1. FePb2 [I4/mcm]: PET-OMat-S (machine-learned potential) C$_{44}$ 20.65 GPa, Poisson's ratio (Voigt–Reuss–Hill average) 0.271, aggregate compressional wave velocity V$_{P}$ 2.681 km/s, aggregate shear-wave velocity V$_{S}$ 1.503 km/s, Debye temperature (elastic) 176.0 K
2. SnPt2S2Te3Se [Cm]: rMS-RPBEl (remark: doubtful: it includes the strain energy of another functional's geometry) mixing energy relative to SnPt$_{2}$S$_{2}$Se$_{4}$ and SnPt$_{2}$S$_{2}$Te$_{4}$ in the C2/m structure 18.25 meV/atom
3. AlGaS$_{2}$Se [Cm]: hybrid DFT (HSE06) lattice constant a 3.703 Å, unit cell dimension b 5.439 Å, c lattice constant 6.620 Å, mass density 3.437 g/cm^3, mean nearest-neighbour distance 2.307 Å, average nearest-neighbor distance around Al (CN = 4) 2.304 Å
4. CaMg$_{5}$Bi$_{4}$ [P-3m1]: MS1 volume 29 Å³ per atom
5. barium aluminum tantalate [Fm-3m]: SevenNet-0 (machine-learned potential) (remark: without LO-TO splitting) highest phonon wavenumber at q = 0 (without LO–TO splitting) 739 1/cm
6. ordered Ga$_{0.2}$Al$_{0.8}$P$_{0.2}$Sb$_{0.8}$ [R3m], (0001) biaxial strain, ε = +2%: DFT (r2SCAN) ε$_{⊥}$ (normal to the (0001) plane) -0.950 %
7. Ga$_{2}$AlNP$_{2}$ [Imm2]: DFT (PBEsol) hole effective mass (harmonic mean over directions) 0.212 m_e, G$_{VRH}$ 59.79 GPa, aggregate Young's modulus Y (VRH) 151.4 GPa, Poisson's ratio (Voigt–Reuss–Hill average) 0.266, H$_{V}$ (empirical estimate) 9.028 GPa
8. TiAu$_{2}$ [I4/mmm], (100) biaxial strain, ε = -1.2%: DFT (PBEsol) (remark: without LO-TO splitting) highest phonon wavenumber at q = 0 (without LO–TO splitting) 236 1/cm
9. ordered InAs$_{0.75}$Sb$_{0.25}$ [Pmm2]: DFT (PBEsol) softest optical mode frequency at q = 0 (negative if unstable) 39.28 1/cm
10. Cd$_{3}$HgZn$_{2}$Te$_{3}$Se$_{3}$ [Cm]: Stillinger-Weber (force field) volume 29 Å³ per atom
11. K$_{2}$ScCl$_{5}$ [P4/mmm]: DFT (PBEsol) (remark: doubtful) hole effective mass (harmonic mean over directions) 1.414 m_e
12. GaCl2I [P-1], at 2 GPa: rVV10 volume 28 Å³ per atom
13. PtCuAl2 [Cm]: hybrid DFT (HSE06) (remark: doubtful: it includes the strain energy of another functional's geometry) enthalpy of formation -0.7 eV atom⁻¹
14. PtTlF6 [C2/m]: DFT-LDA N(E) within ~0.2 eV of E$_{F}$ 0.231 states/eV per atom
15. CoCuAu$_{8}$ [Cmmm]: DFT (r2SCAN) (remark: not the ground state; doubtful) N(E) within ~0.2 eV of E$_{F}$ 0.249 states/eV per atom
16. Fe$_{4}$HfSi$_{3}$ [P4/mmm]: r2SCAN-L enthalpy of formation -0.4 eV atom⁻¹